t-HfO2 (112) slab in vacuum (P42/nmc, 6 cation layers), hkl relative to a 3.6 Å × 3.6 Å × 5.2 Å cell, unpassivated, symmetry enforced by one-shot HSE06 on r2SCAN+rVV10 orbitals and geometries (remark: not checked against measurements; keeps its phase only while its symmetry is held; the k-mesh can miss a band edge) -> VBM depth below the mean vacuum level of the two faces 6.26 eV, EA (average of both surfaces) 1.26 eV, calculated VBM–CBM gap (counting any surface states) 5.0 eV
slab model of the monoclinic ZrO2 (011) surface (P21/c, free-standing, 10 cation layers), pristine surface by one-shot HSE06 on r2SCAN+rVV10 orbitals and geometries (remark: not checked against measurements; the k-mesh can miss a band edge) -> VBM depth below the mean vacuum level of the two faces 7.05 eV, EA (average of both surfaces) 1.68 eV, calculated VBM–CBM gap (counting any surface states) 5.4 eV